With r2SCAN meta-GGA, we obtain for a (103)-oriented CeAg2Si2 surface [I4/mmm] a γ_surf of 1.16 J/m².
Calculations on a (001)-oriented Er3B5O12 surface [Pmna] with r2SCAN meta-GGA yield a γ_surf of 1.14 J/m².
Calculations on a (110)-oriented ordered TiIn0.2Al0.8 surface [P4/mmm] with r2SCAN meta-GGA yield a γ_surf of 1.66 J/m².
With r2SCAN meta-GGA, we obtain for the (110) surface of Lu2GeO5 [C2/c] a γ_surf of 1.11 J/m².
Calculations on a (110)-oriented LiRhTiO4 surface [Imma] with r2SCAN meta-GGA (remark: may be polar) yield a γ_surf of 1.31 J/m².
Calculations on a (102)-oriented Fe4RhSi surface [P4/mmm] with r2SCAN meta-GGA yield a γ_surf of 2.36 J/m².
With r2SCAN meta-GGA, we obtain for a (120)-oriented HgTl5Te2 surface [Pbam] a γ_surf of 0.22 J/m².
Calculations on a (100)-oriented Y3RuGe2 surface [Pnma] with GGA-PBEsol yield a γ_surf of 1.20 J/m².
With r2SCAN meta-GGA, we obtain for a (110)-oriented K2AuP surface [Cmcm] a γ_surf of 0.36 J/m².
With r2SCAN meta-GGA, we obtain for a (111)-oriented surface of stannic selenide (SnSe2) [Pa-3] a γ_surf of 0.14 J/m².
Calculations on the (010) surface of Cs2Na2IrO4 [C2/m] with r2SCAN meta-GGA yield a γ_surf of 0.46 J/m².
Calculations on a (10-1)-oriented ordered Ga0.75Al0.25N surface [Cm] with r2SCAN meta-GGA yield a γ_surf of 2.00 J/m².
With r2SCAN meta-GGA, we obtain for the (011) surface of Hf3InO [Cmcm] a γ_surf of 1.68 J/m².
Calculations on a (11-2)-oriented Ba2UO5 surface [C2/c] with r2SCAN meta-GGA yield a γ_surf of 0.64 J/m².
Calculations on a (012)-oriented Pd4GeSb surface [Pnma] with r2SCAN meta-GGA yield a γ_surf of 1.04 J/m².
With r2SCAN meta-GGA, we obtain for a (112)-oriented Zr2Ga surface [I4/mcm] a γ_surf of 1.81 J/m².
Calculations on the (10-13) surface of HfZrN [P3m1] with r2SCAN meta-GGA yield a γ_surf of 2.13 J/m².
Calculations on the (331) surface of Li2PtIn [F-43m] with GGA-PBEsol yield a γ_surf of 0.99 J/m².
With r2SCAN meta-GGA, we obtain for the (110) surface of Heusler Pd2MnAl [Fm-3m] a γ_surf of 1.42 J/m².
Calculations on a (170)-oriented Mn2CoAl2B2 surface [Cmmm] with r2SCAN meta-GGA yield a γ_surf of 2.45 J/m².
Calculations on a (110)-oriented Tl2MgSnTe4 surface [I-42m] with r2SCAN+rVV10 (remark: may be polar) yield a γ_surf of 0.57 J/m².
With GGA-PBEsol, we obtain for a (110)-oriented ordered In0.5Ga0.5Bi surface [I-42d] a γ_surf of 0.36 J/m².
Calculations on a (110)-oriented In4SnSe4 surface [Pa-3] with r2SCAN meta-GGA yield a γ_surf of 0.55 J/m².
With r2SCAN meta-GGA, we obtain for the (103) surface of BeHgGe2As4 [I-4] a γ_surf of 0.66 J/m².
With r2SCAN+rVV10, we obtain for a (11-20)-oriented Sm3WO6Cl3 surface [P63/m] a γ_surf of 0.81 J/m².
Calculations on a (100)-oriented SiSeS surface [P21/c] with r2SCAN+rVV10 yield a γ_surf of 0.11 J/m².
Calculations on the (100) surface of AgAlSiTe4 [I-4] with r2SCAN+rVV10 yield a γ_surf of 0.63 J/m².
Calculations on a (010)-oriented ordered Ta0.5Nb0.5 surface [Cmmm] with r2SCAN meta-GGA yield a γ_surf of 2.38 J/m².
With r2SCAN meta-GGA, we obtain for a (111)-oriented L12 LiAu3 surface a γ_surf of 0.87 J/m².
Calculations on a (001)-oriented α-YPS surface with r2SCAN meta-GGA yield a γ_surf of 0.82 J/m².
Calculations on a (010)-oriented ordered PbHf0.75Ti0.25O3 surface [Pm] with r2SCAN meta-GGA yield a γ_surf of 1.27 J/m².
With r2SCAN+rVV10, we obtain for a (10-11)-oriented ErHSe surface [P-6m2] a γ_surf of 1.23 J/m².